First-principles data

Ta2Si (I4/mcm), free-standing 1.76 nm thick (101) film, 27 atomic layers, both faces Ta-terminated and cut 0.34 Å above the next Si layer | PBEsol on rescaled r2SCAN geometries | density of states at the Fermi level 0.659 states/(eV atom)
TiSi₂ (Cmcm, #63), suspended 1.04 nm diameter [100]-oriented nanowire, 21 atoms per repeat, as Ti7Si14 | RPBE on rescaled r2SCAN geometries | density of states at the Fermi level 0.408 states/(eV atom)
Al₃Pd₂ (P3̄m1, #164), freestanding 0.8 nm (101̄0) film, 7 atomic layers, both faces Al-terminated | DFT (r2SCAN) | density of states at the Fermi level 0.233 states/(eV atom)
Al₃Ru₂ (I4/mmm, #139), freestanding 0.36 nm (101) film, 6 atomic layers, both faces Al-terminated and cut 0.58 Å above the next Al layer | RPBE on rescaled r2SCAN geometries (remark: partly reconstructed from the ideal cut) | density of states at the Fermi level 0.390 states/(eV atom)